DFT results

Task: estimate the BLYP result for ordered HgS0.5Se0.5 in R-3m.
Answer: near-Fermi-level density of states (DOS, window half-width ≈ 0.2 eV) 0.460 states/eV per atom and average electron speed at the Fermi level 4.522 10⁵ m/s

Q: What does r²SCAN give for delta-WN?
A: The near-Fermi-level density of states (DOS, window half-width ≈ 0.2 eV) is 0.493 states/eV per atom and the average electron speed at the Fermi level is 7.291 10⁵ m/s.

Q: What does LDA give for MgZn3Bi2S in P4/mmm?
A: The near-Fermi-level density of states (DOS, window half-width ≈ 0.2 eV) is 0.340 states/eV per atom.

Task: estimate the GGA-PBEsol result for A15 V3Pt in Pm-3n.
Answer: near-Fermi-level density of states (DOS, window half-width ≈ 0.2 eV) 1.340 states/eV per atom

Task: estimate the LDA result for CsKCr4As4 in C2/m (at 1 GPa).
Answer: near-Fermi-level density of states (DOS, window half-width ≈ 0.2 eV) 0.330 states/eV per atom

Q: What does GGA-PBEsol give for WTiO4 in Cmmm (+3% biaxial strain in the (010) plane, other dimensions held)?
A: The near-Fermi-level density of states (DOS, window half-width ≈ 0.2 eV) is 0.679 states/eV per atom, the strain energy is 37.10 meV/atom and the average in-plane stress (tensile positive) is 17.42 GPa.

Q: What does rev-vdW-DF2 give for ReSTe in R3m?
A: The near-Fermi-level density of states (DOS, window half-width ≈ 0.2 eV) is 0.783 states/eV per atom and the average electron speed at the Fermi level is 3.002 10⁵ m/s.

Q: What does GGA-PBE give for GeSiCSn in R3m?
A: The near-Fermi-level density of states (DOS, window half-width ≈ 0.2 eV) is 0.031 states/eV per atom.

Task: estimate the WC+SOC result for rock-salt LaTe in Fm-3m.
Answer: near-Fermi-level density of states (DOS, window half-width ≈ 0.2 eV) 0.692 states/eV per atom and average electron speed at the Fermi level 6.296 10⁵ m/s

Q: What does LAK give for CuSnO2 in P4mm (remark: doubtful)?
A: The near-Fermi-level density of states (DOS, window half-width ≈ 0.2 eV) is 0.276 states/eV per atom.

Task: estimate the GGA-PBEsol result for CrTiNbN3 in P3m1 (-3% biaxial strain in the (0001) plane, other dimensions held).
Answer: near-Fermi-level density of states (DOS, window half-width ≈ 0.2 eV) 0.455 states/eV per atom, DOS spin polarization near EF 7.04 %, largest local spin magnetic moment μ_spin 2.068 μ_B, strain energy 41.21 meV/atom and average in-plane stress (tensile positive) -24.38 GPa

Q: What does vdW-DF give for In2NAs in P3m1?
A: The near-Fermi-level density of states (DOS, window half-width ≈ 0.2 eV) is 0.213 states/eV per atom.